DD-PBE0 predicts that V_O in low-density a-InGaZnO₄ (4.75 g/cm³) (168-atom model no. 1) (remark: a learned potential made the glass; not checked against measurements) has an energy of the conduction band minimum relative to the (+2/0) transition level, between each charge state's most favourable site of 0.93 eV.